{"compound": "trigonal Ag8Cu", "space_group": "#162", "method": "MEAM (force field)", "lowest optical phonon at the zone centre (negative if imaginary) [cm⁻¹]": 61.29}
{"compound": "Na2ZrCl6", "space_group": "R-3", "method": "rVV10", "lowest optical phonon at the zone centre (negative if imaginary) [cm⁻¹]": 41.93}
{"compound": "rhombohedral VHf2TaC4", "space_group": "#166", "method": "PET-OMAD-S (machine-learned potential)", "lowest optical phonon at the zone centre (negative if imaginary) [cm⁻¹]": 103.7}
{"compound": "tetragonal Mg4Rh5Ge", "space_group": "#123", "method": "PET-OMAD-S (machine-learned potential)", "lowest optical phonon at the zone centre (negative if imaginary) [cm⁻¹]": 61.87}